Simulation summary

1. Bi6CaO20P4 [P-1], p-type transport: r2SCAN with spin–orbit coupling Seebeck coefficient at 600 K (doping 1e+18 per cm³) 771 μV/K, Seebeck coefficient at 600 K (doping 1e+19 per cm³) 572 μV/K, Seebeck coefficient at 600 K (doping 1e+20 per cm³) 374 μV/K, Seebeck coefficient at 600 K (doping 1e+21 per cm³) 176 μV/K